DFT results

crystal & symmetry & system & functional & net spin moment of the cell [μB] & largest spin moment on one atom [μB] \\
\hline
AlIn2GaO6 & P-6m2 & neutral In vacancy, 40-atom cell & PBE & 3 & 0.324 \\